Crystal & Symmetry & Functional & Result \\
\hline
CaZnPb & No. 186 & r2SCAN & mean Bader charge (Ca) 1.36 e; mean Bader charge (Zn) -0.27 e; mean Bader charge (Pb) -1.09 e \\
YCuS2 & No. 19 & r2SCAN & bulk modulus 79 GPa \\
ZnSn2O5 & Cmcm & r2SCAN & bulk over shear modulus 2.75; longitudinal sound speed 6.25 km/s; transverse sound speed 3.09 km/s; mean sound speed 3.47 km/s; Debye temperature 439 K; minimum lattice thermal conductivity 1.2 W/(m K) \\
Y2Ag3SnTe6 & C2/m & r2SCAN+rVV10 & formation energy -0.73 eV per atom \\